DFT results

formula  space group  case  method  result
chalcopyrite As2CdSi  -  Tl at the Cd position (Tl_Cd), with 12.5% thallium  r2SCAN  cell parameter a 5.970 angstrom; unit cell dimension c 10.90 angstrom; mean distance between the dopant and its 4 nearest neighbours 2.765 angstrom; volume change per atom 1.361 %
Ge2SbSe3Y6  P-1  S at the Se position (S_Se) (site 2 of 2), 1 out of 12  r2SCAN  cell parameter a 4.171 angstrom; unit cell dimension b 8.357 angstrom; unit cell dimension c 9.311 angstrom; mean distance between the dopant and its 6 nearest neighbours 2.965 angstrom; volume change per atom -0.410 %
Bi2GeTe4  R-3m  W at the Bi position (W_Bi), 1 out of 8  r2SCAN+rVV10  cell parameter a 4.316 angstrom; unit cell dimension c 41.64 angstrom; mean distance between the dopant and its 6 nearest neighbours 2.836 angstrom; volume change per atom -1.626 %
Si3U  Pm-3m  Y at the U position (Y_U), 1 out of 8  PBEsol  cell parameter a 3.994 angstrom; mean distance between the dopant and its 12 nearest neighbours 2.838 angstrom; volume change per atom 0.714 %
Mg2Zr2Ti  I4/mmm  -  r2SCAN  cell parameter a 3.044 angstrom; unit cell dimension c 23.46 angstrom
Ag2Cu3  P42/m  Mn at the Cu position (Mn_Cu) (next to 6 Ag and 6 Cu), 1 out of 18  PBEsol  cell parameter a 5.958 angstrom; unit cell dimension c 3.836 angstrom; mean distance between the dopant and its 12 nearest neighbours 2.699 angstrom; volume change per atom 0.693 %
Fe5Co2Ni  R3m  Al substituting for Fe (site 2 of 5), 1 in 20  r2SCAN  cell parameter a 4.016 angstrom; unit cell dimension c 19.73 angstrom; mean distance between the dopant and its 8 nearest neighbours 2.493 angstrom; volume change per atom 0.227 %
chalcopyrite AgGaTe2  -  W at the Ag position (W_Ag), 1 out of 8  r2SCAN  cell parameter a 6.336 angstrom; unit cell dimension c 12.31 angstrom; mean distance between the dopant and its 4 nearest neighbours 2.603 angstrom; volume change per atom 0.565 %